gaseous PO2I, name: iododioxophosphorus
functional: CCSD(T)//ωB97X-D3(BJ)
remark: not checked against measurements
vertical ionization energy: 10.88 eV
adiabatic ionization energy: 10.64 eV
vertical electron affinity: 0.94 eV
adiabatic electron affinity: 2.33 eV
anion vertical detachment energy: 3.27 eV

gaseous TaCl5(thf), name: pentachloro(tetrahydrofuran)tantalum
functional: r2SCAN-D4//ωB97X-D3(BJ)
remark: not checked against measurements
vertical ionization energy: 9.63 eV
adiabatic ionization energy: 9.25 eV
vertical electron affinity: 1.69 eV
adiabatic electron affinity: 1.97 eV
anion vertical detachment energy: 2.19 eV

gaseous Ni(EtCp)H, name: (ethylcyclopentadienyl)hydridonickel
functional: B2GP-PLYP-D3(BJ)//ωB97X-D3(BJ)
remark: not checked against measurements
vertical ionization energy: 8.28 eV
anion vertical detachment energy: 2.15 eV

gaseous AlCl3(C2H4), name: trichloro(ethylene)aluminium
functional: CCSD(T)//ωB97X-D3(BJ)
remark: not checked against measurements
vertical ionization energy: 11.40 eV
vertical electron affinity: -0.01 eV
adiabatic electron affinity: 1.82 eV
anion vertical detachment energy: 3.07 eV

gaseous AsH2Cl, name: chloroarsine
functional: ωB97M-V//ωB97X-D3(BJ)
vertical ionization energy: 10.29 eV

gaseous SiMe3Br, name: bromotrimethylsilane
functional: PBE0-D3(BJ)//ωB97X-D3(BJ)
remark: not checked against measurements
vertical ionization energy: 9.81 eV
adiabatic ionization energy: 9.52 eV

gaseous FeCl2(CO)3, name: tricarbonyldichloroiron
functional: r2SCAN-D4//ωB97X-D3(BJ)
remark: not checked against measurements; a ground state's spin is unsure
vertical ionization energy: 8.71 eV
adiabatic ionization energy: 8.41 eV
vertical electron affinity: 1.88 eV
adiabatic electron affinity: 3.86 eV

gaseous CBr2, name: dibromomethylene
functional: B2GP-PLYP-D3(BJ)//ωB97X-D3(BJ)
vertical ionization energy: 9.42 eV
adiabatic ionization energy: 8.65 eV

gaseous TiCl4(AsH3), name: (arsine)tetrachlorotitanium
functional: ωB97M-V//ωB97X-D3(BJ)
remark: not checked against measurements
vertical ionization energy: 10.08 eV
adiabatic ionization energy: 9.28 eV
vertical electron affinity: 2.57 eV

gaseous P(SiH3), name: (silyl)phosphorus
functional: ωB97M-V//ωB97X-D3(BJ)
remark: not checked against measurements
vertical ionization energy: 9.49 eV
adiabatic ionization energy (the cation is rearranged): 7.89 eV
vertical electron affinity: 1.47 eV
adiabatic electron affinity: 1.65 eV
anion vertical detachment energy: 1.77 eV

gaseous MoF5(NCO), name: pentafluoro(isocyanato)molybdenum
functional: r2SCAN-D4//ωB97X-D3(BJ)
remark: not checked against measurements
vertical ionization energy: 12.07 eV
adiabatic ionization energy: 11.15 eV
vertical electron affinity: 3.17 eV

gaseous CuCl(PMe3), name: chloro(trimethylphosphine)copper
functional: B2GP-PLYP-D3(BJ)//ωB97X-D3(BJ)
remark: not checked against measurements; the double hybrid and the other functionals disagree; an electronic state is unsure
vertical ionization energy: 9.51 eV